According to DFT (PBEsol), Ba2Ca2ZnCu in Amm2 has a ρ of 3.796 g/cm³, a mean distance to the closest neighbouring atom of 3.005 Å, a lattice parameter a of 4.342 Å, a lattice constant b of 4.272 Å and an average nearest-neighbor distance at the 2-coordinate Cu site of 2.550 Å.
According to DFT (PBEsol), Cu2TiF6 in P-31m has a ρ of 4.547 g/cm³, a mean distance to the closest neighbouring atom of 1.966 Å, a lattice parameter a of 5.062 Å, a length of lattice vector c of 4.755 Å and an average nearest-neighbor distance at the 6-coordinate Cu site of 2.167 Å.
According to r²SCAN+rVV10, PbSnS2 in P-1, no. 2 has a ρ of 6.455 g/cm³, a mean distance to the closest neighbouring atom of 2.646 Å, a lattice parameter a of 7.365 Å, a lattice constant b of 7.508 Å, a length of lattice vector c of 8.356 Å and an average nearest-neighbor distance at the 5-coordinate S site of 2.898 Å. In the lab, PbSnS2 (teallite, Pnma) shows a density of 6.36 g/cm³ (measured on mineral).
According to r²SCAN+D3(BJ), NS2 in Im-3, no. 204 has a ρ of 2.108 g/cm³, a lattice parameter a of 9.039 Å and a mean first-shell distance at the S site of 1.540 Å. When NS2 (phase not stated) is measured, the density is 2.21 g/cm³.
At the r²SCAN+D3(BJ) level, C5H4I2OS2 in C2/c, no. 15 shows a ρ of 2.924 g/cm³, a mean distance to the closest neighbouring atom of 1.394 Å, a lattice parameter a of 15.53 Å, a lattice constant b of 7.958 Å, a length of lattice vector c of 7.564 Å and a ∠(a, c) of the conventional cell of 104.7 degrees.
At the DFT (r2SCAN) level, LaLuAl2O6 in P4/mmm, no. 123 shows a ρ of 7.471 g/cm³, a mean distance to the closest neighbouring atom of 2.001 Å, a lattice parameter a of 3.722 Å, a length of lattice vector c of 7.441 Å and an average nearest-neighbor distance at the 12-coordinate Lu site of 2.600 Å.
According to rev-vdW-DF2, Li2InNiF8 in Cmmm has a ρ of 4.162 g/cm³, a mean distance to the closest neighbouring atom of 1.939 Å, a lattice parameter a of 6.504 Å, a lattice constant b of 6.596 Å, a length of lattice vector c of 6.312 Å and an average nearest-neighbor distance at the 6-coordinate Li site of 2.046 Å.
At the DFT (PBEsol) level, Mn3STe2 in P3m1, no. 156 shows a ρ of 4.665 g/cm³, a mean distance to the closest neighbouring atom of 2.534 Å, a lattice parameter a of 4.201 Å, a length of lattice vector c of 21.05 Å and an average nearest-neighbor distance at the 4-coordinate Mn site of 2.604 Å.
At the r²SCAN+rVV10 level, ordered SnTe0.25S1.75 in R3m, no. 160 shows a ρ of 4.824 g/cm³, a mean distance to the closest neighbouring atom of 2.633 Å, a lattice parameter a of 7.287 Å, a length of lattice vector c of 18.57 Å and an average nearest-neighbor distance at the 6-coordinate Sn site of 2.668 Å.
According to DFT (r2SCAN), Ta7Co in Im-3m, no. 229 has a ρ of 16.18 g/cm³, a mean distance to the closest neighbouring atom of 2.806 Å, a lattice parameter a of 6.480 Å and an average nearest-neighbor distance at the 8-coordinate Ta site of 2.806 Å.
At the DFT (r2SCAN) level, Co3Mo2Al in P4/mmm, no. 123 shows a ρ of 8.998 g/cm³, a mean distance to the closest neighbouring atom of 2.515 Å, a lattice parameter a of 2.668 Å, a length of lattice vector c of 10.26 Å and an average nearest-neighbor distance at the 14-coordinate Co site of 2.707 Å.
At the DFT (r2SCAN) level, K2TlScCl6 in P4/mmm, no. 123 shows a ρ of 2.706 g/cm³, a mean distance to the closest neighbouring atom of 2.773 Å, a lattice parameter a of 5.486 Å, a length of lattice vector c of 11.02 Å and an average nearest-neighbor distance at the 12-coordinate K site of 3.921 Å.
According to DFT (r2SCAN), Zn3Hg3Se5Te in C2/m, no. 12 has a ρ of 7.944 g/cm³, a mean distance to the closest neighbouring atom of 2.608 Å, a lattice parameter a of 12.96 Å, a lattice constant b of 5.592 Å, a length of lattice vector c of 8.067 Å and a ∠(a, c) of the conventional cell of 109.3 degrees.
According to DFT (PBEsol), Co6VSi4 in P-6m2, no. 187 has a ρ of 6.940 g/cm³, a mean distance to the closest neighbouring atom of 2.262 Å, a lattice parameter a of 6.451 Å, a length of lattice vector c of 3.432 Å and an average nearest-neighbor distance at the 12-coordinate V site of 2.784 Å.
At the DFT (r2SCAN) level, AgSc4AlSe8 in P-42m shows a ρ of 3.874 g/cm³, a mean distance to the closest neighbouring atom of 2.491 Å, a lattice parameter a of 5.988 Å, a length of lattice vector c of 11.31 Å and an average nearest-neighbor distance at the 4-coordinate Sc site of 2.581 Å.
At the hybrid DFT (HSE06) level, La2Pt2O7 in Fd-3m, no. 227 shows a ρ of 8.980 g/cm³, a mean distance to the closest neighbouring atom of 2.100 Å, a lattice parameter a of 10.49 Å and an average nearest-neighbor distance at the 6-coordinate Pt site of 2.036 Å.